* Rh (Fm-3m), manganese at a substitutional site: DFT-PBEsol m_loc(Mn defect), sign relative to the total moment of the cell 2.81 μ_B